Computed values

compound  space group  case  method  remark  harmonic mean of the directional hole effective masses [m_e]
In2AlGaSe4  P1  (010) biaxial strain, ε = +0.8%  r2SCAN  -  0.310
K2MnCl4Br2  I4/mmm  +2.4% [001] uniaxial strain  PBEsol  doubtful  1.227